Computed values

## fergusonite NbLaO₄, V_Nb
HSE06 results
transition level above valence band (+3/+2): 0.03 eV
transition level below conduction band (+3/+2): 5.34 eV
transition level above valence band (0/-1): 2.22 eV
transition level below conduction band (0/-1): 3.15 eV
transition level above valence band (-1/-5): 2.51 eV
transition level below conduction band (-1/-5): 2.86 eV